Crystal; Symmetry; Case; Method; Remark; Result
CrPdO4 (110) surface; I41md; 8.9 Å thick film; r²SCAN; -; specific surface energy 0.94 J m⁻²
FeRu3La2; R-3m; -; HSE12s; -; "density of states within about 0.4 eV of the Fermi energy 0.549 states/eV per atom; spin polarisation of the electronic states near the Fermi level -25.23 %; largest local spin magnetic moment μ_spin 3.550 μ_B"
ScYN2 (110) surface; I41/amd; 13.3 Å thick film; GGA-PBEsol; -; specific surface energy 2.30 J m⁻²
NbTa2Ti3Ge4; Amm2; -; OFR2; -; calculated E_gap 0.00 eV
Lu2S2Te (010) surface; Immm; 5.2 Å thick film; HSE; -; conduction band minimum below the vacuum level 2.91 eV
Cs2GeSe4; P-1; neutral Ge vacancy (V_Ge), supercell size: 28 atoms, reference: pure elements; HSE; doubtful: it includes the strain energy of another functional's geometry; formation enthalpy 2.10 eV
Zn3AuSr4; Pmm2; Pt substituting for Au (Pt_Au), 1 of 4 replaced; r2SCAN+SOC; -; density of states within about 0.4 eV of the Fermi energy 0.717 states/eV per atom
HgCd4S4Se (010) surface; Imm2; 8.3 Å thick film; HISS; doubtful: it includes the strain energy of another functional's geometry; specific surface energy 0.37 J m⁻²
Ta6W5Al; Immm; -; DFT-LDA; doubtful: it includes the strain energy of another functional's geometry; E_f -0.10 eV per atom
wurtzite-stannite HgCu2SiSe4; -; Fe substituting for Si (Fe_Si), 1 of 4 replaced; DFT-LDA; -; "total magnetization of the cell 4 μ_B; largest local spin magnetic moment μ_spin 3.295 μ_B"
Co2Fe2Ge; R-3m; -; r2SCAN+rVV10; -; "density of states within about 0.2 eV of the Fermi energy 0.474 states/eV per atom; spin polarisation of the electronic states near the Fermi level -27.92 %; largest local spin magnetic moment μ_spin 2.877 μ_B"
Al2AuCuSe4; I-4; -; CAM-B3LYP; doubtful: the cell and its end members may not have kept one structure; CuAlSe2–AuAlSe2 mixing energy (I-42d endmembers as reference) 2.425 meV/atom
MoSrO4 (100) surface; Cmcm; 7.6 Å thick film; GGA-PBEsol; -; ionization energy 7.49 eV
In6As5Sb; P-4m2; -; WC; -; E_f -0.17 eV per atom
TiHf2Mg3N6; -; slab cut parallel to the (100) plane, film thickness ~13 Å, plane indexed on the ordered lattice, Zn replacing the outermost Mg atoms; GGA-PBEsol; -; "average nearest-neighbor distance ⟨dNN⟩ 2.108 Å; height difference Δz between the highest and lowest atoms 11.02 Å; minimum distance d_min from a substitution site to any atom in the rest of the slab 2.123 Å"
ZnPt2ScSr (100) surface; I-4m2; 10.4 Å thick film; optB86b-vdW; -; density of states within about 0.2 eV of the Fermi energy 0.449 states/eV per atom